Simulation summary

According to r2SCAN, trigonal As2 Ba1 Zn2 (space group P-3m1) has a shear modulus of 35 GPa and a Young's modulus of 87 GPa.